First-principles data

According to HSE06, GaIn4Sc3CaSr3O16 (space group Pm) has a calculated VBM–CBM gap of 4.50 eV.
According to r2SCAN+rVV10, Mg2PtAuSnSb (space group R3m) has a crystal density of 8.87 g/cm³, an atomisation energy per atom of 3.91 eV atom⁻¹ and a D(EF) of 0.38 per eV per atom.
According to r²SCAN, GaScSi (space group Cmcm) (spin-orbit: if heavy) has a phonon-limited resistivity at 300 K along the most conductive direction (r2SCAN, with any spin-orbit correction) of 14.19 micro-ohm cm, a ρ_max/ρ_min over directions (r2SCAN, SOC-corrected where applicable) of 3.25, a Ziman resistivity ρe-ph at T = 77 K (r²SCAN plus SOC correction, if any) of 4.18 micro-ohm cm, a (1/ρ)(dρ/dT) of the phonon-limited resistivity at 300 K in r2SCAN with any SOC correction of 0.363 % per K, an electron transport relaxation time τtr at 300 K (Drude model, r2SCAN, incl. any SOC correction) of 6.4 fs and an unscreened free-carrier plasma energy (r2SCAN meta-GGA, any SOC correction included) of 5.52 eV.
At the r2SCAN+rVV10 level, SiBCP (space group R3m) shows a formation energy from the elements of -0.29 eV atom⁻¹.